Within SevenNet-0 (machine-learned potential), PbSO (space group #198) is found to have a shear modulus (Hill average) of 6.05 GPa, a Young's modulus (Hill average) of 17.60 GPa, a highest zone-centre vibration of the computed cell of 413.7 cm⁻¹, a Poisson's ratio (Hill average) of 0.454, a longitudinal speed of sound in a polycrystal of 3.069 km/s and a transverse speed of sound in a polycrystal of 0.891 km/s. Neutral interstitial O in YAu₂Al₂ (space group #139) (25-atom cell, from the pure elements) was studied in SCAN+rVV10 (remark: doubtful: it includes the strain energy of another functional's geometry), where its formation energy equals -2.65 eV. Within GW (G0W0 from r2SCAN), LiCuIn₂S₄ (space group #82) is found to have a calculated widest gap near the Fermi level of 1.456 eV and a calculated gap between filled and empty levels of 1.456 eV. Within hybrid DFT (HSE06), a (110)-oriented surface of LiMnF₄ (space group #14) (8.5 Å film) is found to have a surface energy of 0.65 J/m2. Within PET-OMAD-S (machine-learned potential), MoWOsTe₄ (space group #2) is found to have a shear modulus (Hill average) of 22.45 GPa, a Young's modulus (Hill average) of 57.91 GPa, a highest zone-centre vibration of the computed cell of 265.6 cm⁻¹, an energy of mixing from Mo2OsTe4 and W2OsTe4 in the P-1 structure of -1.665 meV/atom, a Poisson's ratio (Hill average) of 0.290 and a longitudinal speed of sound in a polycrystal of 2.842 km/s. A neutral missing Al atom (next to 2 As and 2 P) in Ga₂AlP₂As (space group #25) (24-atom cell, from the pure elements) was studied in rMS-RPBEl (remark: doubtful: it includes the strain energy of another functional's geometry), where its formation energy equals 4.31 eV. VRuRhZn (space group F-43m) was studied in optB86b-vdW, where its density of states within about 0.4 eV of the Fermi level equals 0.537 states/eV per atom. Within DFT (r2SCAN), a Ni atom occupying a Fe lattice site in CoCrFeO₄ (space group #74) (1 in 4) (remark: not the ground state) is found to have a substitution energy of 1.60 eV.